| crystal | system | method | remark | result |
|---|---|---|---|---|
| RuO(Me-amd) adsorbed on Ru(10-15) | Me-amd: N,N'-dimethylacetamidinate | r2SCAN+rVV10//rev-vdW-DF2 | the same calculation in rev-vdW-DF2 missed its lab check | formation energy relative to Ru(s), CH4(g), NH3(g), H2O(g) and H2(g) 2.27 eV |
| CH3N(CH2)NH2 on Mo(110) | - | rev-vdW-DF2 | this method missed its lab check | formation energy taking CH4(g), NH3(g) and H2(g) as reference states 1.53 eV |
| SiHF on Rh(111) | - | rev-vdW-DF2 | this method missed its lab check | formation energy taking HF(g), SiH4(g) and H2(g) as reference states -2.73 eV |
| F_O in a-In2O3 | O site originally coordinated by three In at 2.04, 2.05 and 2.10 Å, Fermi level at the CBM, relative to ½F2 and ½O2 | HSE06 (relaxed in HSE06) | a learned potential made the glass; not checked against measurements; one site in one model; may include the glass's own relaxation; the ion has left its site, so it's more like an interstitial near a neutral vacancy | charged-state formation energy (q = -1) -0.16 eV |
| nitrogen incorporated in place of oxygen in an amorphous oxide of In, Ga and Zn in the atomic ratio 2:1:1 | O site originally coordinated by three In at 2.02, 2.06 and 2.12 Å, Fermi level at the CBM, relative to ½N2 and ½O2 | HISS | a learned potential made the glass; not checked against measurements, and a related check on crystals missed; one site in one model | charged-state formation energy (q = +1) 5.75 eV; charged-state formation energy (q = -1) 4.02 eV |
| SiH3SiH2 on Cu(111) | - | r2SCAN+rVV10//rev-vdW-DF2 | the same calculation in rev-vdW-DF2 missed its lab check | ΔE_form (ref. SiH4(g) and H2(g)) -1.31 eV |
| interstitial O in amorphous InGaZnO4 of low density (5.53 g/cm³) | at a site where it rests at charge 0 as a peroxide ion, with O bonded to Zn at 1.89 Å, In at 2.10 Å, and O bonded to Ga at 1.88 Å, Zn at 2.13 Å, Fermi level at the conduction band minimum, against ½O2 | HSE06 (relaxed in HSE06) | a learned potential made the glass; not checked against measurements, and a related check on crystals missed; one site in one model | charged-state formation energy (q = 0) 1.09 eV |
| PH adsorbed on Si-terminated MnP-type RhSi(011) (axes b < a < c) | - | RPBE//rev-vdW-DF2 | the same calculation in rev-vdW-DF2 missed its lab check | ΔE_form (ref. PH3(g) and H2(g)) -0.57 eV |